First-principles data

At the r2SCAN+rVV10 level, one NH3 molecule in amorphous GeO2 network (saddle point at a single cell's diffusion bottleneck, whose center is 2.81 Å from the closest atom of the guest-free glass, closest contact d(H–O) = 2.24 Å) (remark: a learned potential made the glass; one of the path's saddles is unconfirmed, so the barrier may be too low; a lower path may be missing) shows a highest harmonic frequency of the guest (host atoms fixed) of 3590 cm-1, a 2nd highest harmonic normal-mode frequency of the gas species with the glass network fixed of 3560 cm-1, a 3rd largest harmonic wavenumber of the guest species with the host immobilized of 3440 cm-1, a 4th highest harmonic frequency of the guest (host atoms fixed) of 1650 cm-1, a 5th highest harmonic frequency of the guest (host atoms fixed) of 1640 cm-1 and a 6th highest harmonic frequency of the guest (host atoms fixed) of 1020 cm-1.
At the r2SCAN+rVV10 level, one NH3 molecule in borosilicate glass with four B to 15 Si (modelled as Si30B8O72) (at one cell's bottleneck, in a ring of 7 Si, 1 B and 8 O atoms, centred 1.77 Å from the nearest atom of the undisturbed glass, closest contact H to O 2.14 Å, at the transition state) (remark: the glass is a bond-switching model; a lower path may be missing) shows a 7th highest harmonic frequency of the guest (host atoms fixed) of 440 cm-1, a 8th highest harmonic frequency of the guest (host atoms fixed) of 370 cm-1, a 9th highest harmonic frequency of the guest (host atoms fixed) of 320 cm-1, a 10th highest harmonic frequency of the guest (host atoms fixed) of 250 cm-1 and a 11th highest harmonic frequency of the guest (host atoms fixed) of 180 cm-1.
At the r2SCAN+rVV10 level, one CO2 molecule in amorphous TiSi2O6 network (static, min.-energy site, 1 cell, d(center–nearest atom) = 2.62 Å in pristine glass, min. contact d(O···Ti) = 2.28 Å) (remark: a learned potential made the glass; bonds of the glass change; for the intact gas, which may also react with the glass; counted from a lower form of the glass) shows a 7th highest harmonic frequency of the guest (host atoms fixed) of 150 cm-1, a 8th highest harmonic frequency of the guest (host atoms fixed) of 130 cm-1 and a 9th highest harmonic frequency of the guest (host atoms fixed) of 100 cm-1.
According to r2SCAN+rVV10, one HCl molecule in amorphous GeSe2 (at one cell's lowest site, centred 3.51 Å from the nearest atom of the undisturbed glass, closest contact H to Se 2.40 Å, at rest) (remark: a learned potential made the glass) has a highest harmonic frequency of the guest (host atoms fixed) of 2480 cm-1, a 2nd highest harmonic normal-mode frequency of the gas species with the glass network fixed of 440 cm-1, a 3rd largest harmonic wavenumber of the guest species with the host immobilized of 420 cm-1, a 4th highest harmonic frequency of the guest (host atoms fixed) of 90 cm-1, a 5th highest harmonic frequency of the guest (host atoms fixed) of 70 cm-1 and a 6th highest harmonic frequency of the guest (host atoms fixed) of 60 cm-1.
According to r2SCAN+rVV10, one CO molecule in amorphous GeS2 network (saddle point at a single cell's diffusion bottleneck, whose center is 2.21 Å from the closest atom of the guest-free glass, closest contact d(C–S) = 2.79 Å) (remark: a learned potential made the glass) has a highest harmonic frequency of the guest (host atoms fixed) of 2140 cm-1, a 2nd highest harmonic normal-mode frequency of the gas species with the glass network fixed of 210 cm-1, a 3rd largest harmonic wavenumber of the guest species with the host immobilized of 210 cm-1, a 4th highest harmonic frequency of the guest (host atoms fixed) of 150 cm-1 and a 5th highest harmonic frequency of the guest (host atoms fixed) of 100 cm-1.
According to r2SCAN+rVV10, one He atom in amorphous Y2O3 network (static, min.-energy site, 1 cell, d(center–nearest atom) = 2.46 Å in pristine glass, min. contact d(He···O) = 2.59 Å) (remark: a learned potential made the glass) has a highest harmonic frequency of the guest (host atoms fixed) of 320 cm-1, a 2nd highest harmonic normal-mode frequency of the gas species with the glass network fixed of 220 cm-1 and a 3rd largest harmonic wavenumber of the guest species with the host immobilized of 110 cm-1.
At the r2SCAN+rVV10 level, one Ar atom in amorphous Zr2Al2O7 network (static, min.-energy site, 1 cell, d(center–nearest atom) = 1.25 Å in pristine glass, min. contact d(Ar···Al) = 2.37 Å) (remark: a learned potential made the glass; bonds of the glass change) shows a highest harmonic frequency of the guest (host atoms fixed) of 300 cm-1, a 2nd highest harmonic normal-mode frequency of the gas species with the glass network fixed of 250 cm-1 and a 3rd largest harmonic wavenumber of the guest species with the host immobilized of 170 cm-1.
At the r2SCAN+rVV10 level, one triplet O2 molecule in amorphous La2Si2O7 (at one cell's lowest site, centred 2.35 Å from the nearest atom of the undisturbed glass, closest contact O to O 2.45 Å, at rest) (remark: a learned potential made the glass; the search can miss sites where the gas takes an electron or reacts) shows a highest harmonic frequency of the guest (host atoms fixed) of 1600 cm-1, a 2nd highest harmonic normal-mode frequency of the gas species with the glass network fixed of 270 cm-1, a 3rd largest harmonic wavenumber of the guest species with the host immobilized of 210 cm-1, a 4th highest harmonic frequency of the guest (host atoms fixed) of 190 cm-1, a 5th highest harmonic frequency of the guest (host atoms fixed) of 160 cm-1 and a 6th highest harmonic frequency of the guest (host atoms fixed) of 130 cm-1.
According to r2SCAN+rVV10, one triplet O2 molecule in amorphous SnO2 network (saddle point at a single cell's diffusion bottleneck, whose center is 1.37 Å from the closest atom of the guest-free glass, closest contact d(O–Sn) = 2.18 Å) (remark: a learned potential made the glass; bonds of the glass change; the search can miss sites where the gas takes an electron or reacts; what the saddle joins is unconfirmed; the barrier is only a lower bound for its path; the gas is partly an ion, which semilocal DFT favours; some of the gas's spin passes to the glass; a lower path may be missing) has a highest harmonic frequency of the guest (host atoms fixed) of 1110 cm-1, a 2nd highest harmonic normal-mode frequency of the gas species with the glass network fixed of 450 cm-1, a 3rd largest harmonic wavenumber of the guest species with the host immobilized of 330 cm-1, a 4th highest harmonic frequency of the guest (host atoms fixed) of 320 cm-1 and a 5th highest harmonic frequency of the guest (host atoms fixed) of 250 cm-1.
According to r2SCAN+rVV10, one He atom in amorphous MgAl2O4 (at one cell's lowest site, centred 2.67 Å from the nearest atom of the undisturbed glass, closest contact He to O 2.69 Å, at rest) (remark: a learned potential made the glass) has a highest harmonic frequency of the guest (host atoms fixed) of 270 cm-1, a 2nd highest harmonic normal-mode frequency of the gas species with the glass network fixed of 190 cm-1 and a 3rd largest harmonic wavenumber of the guest species with the host immobilized of 140 cm-1.
At the r2SCAN+rVV10 level, one Cl2 molecule in amorphous SiO2 with one OH group to six Si (modelled as Si36O75H6) (at one cell's lowest site, centred 3.03 Å from the nearest atom of the undisturbed glass, closest contact Cl to H 2.29 Å, at rest) (remark: the glass is a bond-switching model) shows a highest harmonic frequency of the guest (host atoms fixed) of 510 cm-1, a 2nd highest harmonic normal-mode frequency of the gas species with the glass network fixed of 140 cm-1, a 3rd largest harmonic wavenumber of the guest species with the host immobilized of 120 cm-1, a 4th highest harmonic frequency of the guest (host atoms fixed) of 90 cm-1, a 5th highest harmonic frequency of the guest (host atoms fixed) of 70 cm-1 and a 6th highest harmonic frequency of the guest (host atoms fixed) of 50 cm-1.
According to r2SCAN+rVV10, one He atom in amorphous GeSe network (saddle point at a single cell's diffusion bottleneck, whose center is 2.5 Å from the closest atom of the guest-free glass, closest contact d(He–Se) = 2.78 Å) (remark: a learned potential made the glass) has a highest harmonic frequency of the guest (host atoms fixed) of 380 cm-1 and a 2nd highest harmonic normal-mode frequency of the gas species with the glass network fixed of 190 cm-1.
According to r2SCAN+rVV10, one Ar atom in amorphous Ga2O3 network (at one cell's bottleneck, in a ring of 5 Ga and 5 O atoms, centred 1.67 Å from the nearest atom of the undisturbed glass, closest contact Ar to O 2.36 Å, at the transition state) (remark: a learned potential made the glass; bonds of the glass change; a lower path may be missing; the top is approximate, as no saddle converged) has a highest harmonic frequency of the guest (host atoms fixed) of 350 cm-1 and a 2nd highest harmonic normal-mode frequency of the gas species with the glass network fixed of 260 cm-1.
According to r2SCAN+rVV10, one H2O molecule in amorphous ZrSiO4 network (static, min.-energy site, 1 cell, d(center–nearest atom) = 2.35 Å in pristine glass, min. contact d(H···O) = 1.55 Å) (remark: a learned potential made the glass; for the intact gas, which may also react with the glass) has a highest harmonic frequency of the guest (host atoms fixed) of 3400 cm-1, a 2nd highest harmonic normal-mode frequency of the gas species with the glass network fixed of 3030 cm-1, a 3rd largest harmonic wavenumber of the guest species with the host immobilized of 1550 cm-1, a 4th highest harmonic frequency of the guest (host atoms fixed) of 920 cm-1, a 5th highest harmonic frequency of the guest (host atoms fixed) of 750 cm-1 and a 6th highest harmonic frequency of the guest (host atoms fixed) of 670 cm-1.
At the r2SCAN+rVV10 level, one NO molecule in OSG (SiCOH) with one methyl group per Si atom (modeled as Si22C22O33H66) (saddle point at a single cell's diffusion bottleneck, whose center is 1.57 Å from the closest atom of the guest-free glass, closest contact d(N–H) = 2.27 Å) (remark: the glass is a bond-switching model; the search can miss sites where the gas takes an electron or reacts; what the saddle joins is unconfirmed; the top is approximate, as no saddle converged) shows a highest harmonic frequency of the guest (host atoms fixed) of 1970 cm-1, a 2nd highest harmonic normal-mode frequency of the gas species with the glass network fixed of 220 cm-1, a 3rd largest harmonic wavenumber of the guest species with the host immobilized of 170 cm-1, a 4th highest harmonic frequency of the guest (host atoms fixed) of 120 cm-1 and a 5th highest harmonic frequency of the guest (host atoms fixed) of 100 cm-1.
At the r2SCAN+rVV10 level, one H2 molecule in amorphous Na2Si2O5 network (at one cell's bottleneck, in a ring of 2 Na, 5 Si and 7 O atoms, centred 1.1 Å from the nearest atom of the undisturbed glass, closest contact H to O 2.15 Å, at the transition state) (remark: a learned potential made the glass; bonds of the glass change; one of the path's saddles is unconfirmed, so the barrier may be too low) shows a highest harmonic frequency of the guest (host atoms fixed) of 4390 cm-1, a 2nd highest harmonic normal-mode frequency of the gas species with the glass network fixed of 710 cm-1, a 3rd largest harmonic wavenumber of the guest species with the host immobilized of 540 cm-1, a 4th highest harmonic frequency of the guest (host atoms fixed) of 490 cm-1 and a 5th highest harmonic frequency of the guest (host atoms fixed) of 250 cm-1.